C15 Al2Lu was studied in PBEsol + Boltzmann transport (remark: the same calculation in r2SCAN missed its lab check), where its electron mean free path at 295 K, as ρλ over the phonon-limited resistivity equals 5.72 nm and its current-weighted electron mean free path at 295 K equals 6.85 nm.

Within PBEsol + Boltzmann transport, B2 RuGa in Pm-3m (remark: the same calculation in r2SCAN missed its lab check) is found to have an electron mean free path at 295 K, as ρλ over the phonon-limited resistivity of 5.28 nm and a current-weighted electron mean free path at 295 K of 5.80 nm.

Within PBEsol + Boltzmann transport, B19 AuCd (remark: the same calculation in r2SCAN missed its lab check) is found to have an electron mean free path at 295 K, as ρλ over the phonon-limited resistivity (along a) of 16.5 nm, an electron mean free path at 295 K, as ρλ over the phonon-limited resistivity (along b) of 13.8 nm, an electron mean free path at 295 K, as ρλ over the phonon-limited resistivity (along c) of 15.0 nm, a current-weighted electron mean free path at 295 K (along a) of 17.1 nm, a current-weighted electron mean free path at 295 K (along b) of 15.1 nm and a current-weighted electron mean free path at 295 K (along c) of 15.6 nm.

CrB-type vanadium monoboride was studied in RPBE + Boltzmann transport (remark: the same calculation in r2SCAN missed its lab check), where its electron mean free path at 295 K, as ρλ over the phonon-limited resistivity (along a) equals 13.0 nm, its electron mean free path at 295 K, as ρλ over the phonon-limited resistivity (along b) equals 13.0 nm, its electron mean free path at 295 K, as ρλ over the phonon-limited resistivity (along c) equals 12.8 nm, its current-weighted electron mean free path at 295 K (along a) equals 14.3 nm, its current-weighted electron mean free path at 295 K (along b) equals 14.2 nm and its current-weighted electron mean free path at 295 K (along c) equals 13.8 nm.

Within RPBE + Boltzmann transport, half-Heusler MgNiSb (remark: the same calculation in r2SCAN missed its lab check) is found to have an electron mean free path at 295 K, as ρλ over the phonon-limited resistivity of 11.0 nm and a current-weighted electron mean free path at 295 K of 11.7 nm.

Within r2SCAN + Boltzmann transport, CuBe in Pm-3m (remark: this method missed its lab check) is found to have an electron mean free path at 295 K, as ρλ over the phonon-limited resistivity of 16.5 nm and a current-weighted electron mean free path at 295 K of 17.2 nm.

dihafnium silicide in I4/mcm was studied in r2SCAN + Boltzmann transport (remark: this method missed its lab check), where its electron mean free path at 295 K, as ρλ over the phonon-limited resistivity (along a) equals 9.53 nm, its electron mean free path at 295 K, as ρλ over the phonon-limited resistivity (along c) equals 8.74 nm, its current-weighted electron mean free path at 295 K (along a) equals 11.0 nm and its current-weighted electron mean free path at 295 K (along c) equals 10.3 nm.

Within r2SCAN + Boltzmann transport, BaAg5 in P6/mmm (remark: this method missed its lab check) is found to have an electron mean free path at 295 K, as ρλ over the phonon-limited resistivity (along a) of 5.48 nm, an electron mean free path at 295 K, as ρλ over the phonon-limited resistivity (along c) of 7.16 nm, a current-weighted electron mean free path at 295 K (along a) of 6.90 nm and a current-weighted electron mean free path at 295 K (along c) of 7.90 nm.

Within RPBE + Boltzmann transport, LaPt in Cmcm (remark: the same calculation in r2SCAN missed its lab check) is found to have an electron mean free path at 295 K, as ρλ over the phonon-limited resistivity (along a) of 6.83 nm, an electron mean free path at 295 K, as ρλ over the phonon-limited resistivity (along b) of 7.20 nm, an electron mean free path at 295 K, as ρλ over the phonon-limited resistivity (along c) of 7.06 nm, a current-weighted electron mean free path at 295 K (along a) of 7.41 nm, a current-weighted electron mean free path at 295 K (along b) of 7.70 nm and a current-weighted electron mean free path at 295 K (along c) of 7.31 nm.

Within PBEsol + Boltzmann transport, LuOs2Si2 in I4/mmm (remark: the same calculation in r2SCAN missed its lab check) is found to have an electron mean free path at 295 K, as ρλ over the phonon-limited resistivity (along a) of 6.88 nm, an electron mean free path at 295 K, as ρλ over the phonon-limited resistivity (along c) of 6.29 nm, a current-weighted electron mean free path at 295 K (along a) of 7.47 nm and a current-weighted electron mean free path at 295 K (along c) of 6.60 nm.

Within PBEsol + Boltzmann transport, titanium tin carbide MAX phase (remark: the same calculation in r2SCAN missed its lab check) is found to have an electron mean free path at 295 K, as ρλ over the phonon-limited resistivity (along a) of 10.0 nm, an electron mean free path at 295 K, as ρλ over the phonon-limited resistivity (along c) of 10.6 nm, a current-weighted electron mean free path at 295 K (along a) of 10.8 nm and a current-weighted electron mean free path at 295 K (along c) of 11.2 nm.

CsCl-type LiAg in Pm-3m was studied in RPBE + Boltzmann transport (remark: the same calculation in r2SCAN missed its lab check), where its electron mean free path at 295 K, as ρλ over the phonon-limited resistivity equals 14.5 nm and its current-weighted electron mean free path at 295 K equals 15.4 nm.

beta1-trinickel silicide was studied in r2SCAN + Boltzmann transport (remark: this method missed its lab check), where its electron mean free path at 295 K, as ρλ over the phonon-limited resistivity equals 6.83 nm and its current-weighted electron mean free path at 295 K equals 9.42 nm.

LiAg2Ge in Fm-3m was studied in r2SCAN + Boltzmann transport (remark: this method missed its lab check; the phonons aren't converged), where its electron mean free path at 295 K, as ρλ over the phonon-limited resistivity equals 8.87 nm and its current-weighted electron mean free path at 295 K equals 9.29 nm.

MgAu2Ga in P6_3/mmc was studied in r2SCAN with spin–orbit coupling + Boltzmann transport (remark: the same calculation in r2SCAN missed its lab check), where its electron mean free path at 295 K, as ρλ over the phonon-limited resistivity (along a) equals 16.1 nm, its electron mean free path at 295 K, as ρλ over the phonon-limited resistivity (along c) equals 13.4 nm, its current-weighted electron mean free path at 295 K (along a) equals 16.8 nm and its current-weighted electron mean free path at 295 K (along c) equals 14.0 nm.

Within r2SCAN with spin–orbit coupling + Boltzmann transport, TiAl3-type HfGa3 (remark: the same calculation in r2SCAN missed its lab check) is found to have an electron mean free path at 295 K, as ρλ over the phonon-limited resistivity (along a) of 13.0 nm, an electron mean free path at 295 K, as ρλ over the phonon-limited resistivity (along c) of 13.0 nm, a current-weighted electron mean free path at 295 K (along a) of 13.7 nm and a current-weighted electron mean free path at 295 K (along c) of 13.6 nm.

Within r2SCAN + Boltzmann transport, ditantalum nitride in P-3m1 (remark: this method missed its lab check) is found to have an electron mean free path at 295 K, as ρλ over the phonon-limited resistivity (along a) of 5.12 nm, an electron mean free path at 295 K, as ρλ over the phonon-limited resistivity (along c) of 5.81 nm, a current-weighted electron mean free path at 295 K (along a) of 5.44 nm and a current-weighted electron mean free path at 295 K (along c) of 6.04 nm.

Within r2SCAN + Boltzmann transport, beta-brass (CuZn) in Pm-3m (remark: this method missed its lab check) is found to have an electron mean free path at 295 K, as ρλ over the phonon-limited resistivity of 18.4 nm and a current-weighted electron mean free path at 295 K of 19.2 nm.

beta-MoB in Cmcm was studied in r2SCAN with spin–orbit coupling + Boltzmann transport (remark: the same calculation in r2SCAN missed its lab check), where its electron mean free path at 295 K, as ρλ over the phonon-limited resistivity (along a) equals 5.69 nm, its electron mean free path at 295 K, as ρλ over the phonon-limited resistivity (along b) equals 6.32 nm, its electron mean free path at 295 K, as ρλ over the phonon-limited resistivity (along c) equals 5.37 nm, its current-weighted electron mean free path at 295 K (along a) equals 6.17 nm, its current-weighted electron mean free path at 295 K (along b) equals 7.05 nm and its current-weighted electron mean free path at 295 K (along c) equals 6.37 nm.

Within PBEsol + Boltzmann transport, YAu2 in I4/mmm (remark: the same calculation in r2SCAN missed its lab check) is found to have an electron mean free path at 295 K, as ρλ over the phonon-limited resistivity (along a) of 15.0 nm, an electron mean free path at 295 K, as ρλ over the phonon-limited resistivity (along c) of 15.9 nm, a current-weighted electron mean free path at 295 K (along a) of 16.0 nm and a current-weighted electron mean free path at 295 K (along c) of 16.8 nm.

Within PBEsol + Boltzmann transport, SrAg5 in P6/mmm (remark: the same calculation in r2SCAN missed its lab check) is found to have an electron mean free path at 295 K, as ρλ over the phonon-limited resistivity (along a) of 16.7 nm, an electron mean free path at 295 K, as ρλ over the phonon-limited resistivity (along c) of 18.6 nm, a current-weighted electron mean free path at 295 K (along a) of 18.1 nm and a current-weighted electron mean free path at 295 K (along c) of 18.7 nm.

V3PN in Cmcm was studied in PBEsol + Boltzmann transport (remark: the same calculation in r2SCAN missed its lab check; the phonons aren't converged; the mean free path is too short for Boltzmann transport to be reliable), where its electron mean free path at 295 K, as ρλ over the phonon-limited resistivity (along a) equals 1.15 nm, its electron mean free path at 295 K, as ρλ over the phonon-limited resistivity (along b) equals 1.43 nm, its electron mean free path at 295 K, as ρλ over the phonon-limited resistivity (along c) equals 1.50 nm, its current-weighted electron mean free path at 295 K (along a) equals 1.47 nm, its current-weighted electron mean free path at 295 K (along b) equals 1.64 nm and its current-weighted electron mean free path at 295 K (along c) equals 1.73 nm.

Within r2SCAN with spin–orbit coupling + Boltzmann transport, CuAuSn in I4/mmm (remark: the same calculation in r2SCAN missed its lab check) is found to have an electron mean free path at 295 K, as ρλ over the phonon-limited resistivity (along a) of 9.52 nm, an electron mean free path at 295 K, as ρλ over the phonon-limited resistivity (along c) of 9.29 nm, a current-weighted electron mean free path at 295 K (along a) of 10.3 nm and a current-weighted electron mean free path at 295 K (along c) of 9.77 nm.

HfNi2Si2 in I4/mmm was studied in r2SCAN with spin–orbit coupling + Boltzmann transport (remark: the same calculation in r2SCAN missed its lab check), where its electron mean free path at 295 K, as ρλ over the phonon-limited resistivity (along a) equals 7.65 nm, its electron mean free path at 295 K, as ρλ over the phonon-limited resistivity (along c) equals 8.57 nm, its current-weighted electron mean free path at 295 K (along a) equals 8.59 nm and its current-weighted electron mean free path at 295 K (along c) equals 9.38 nm.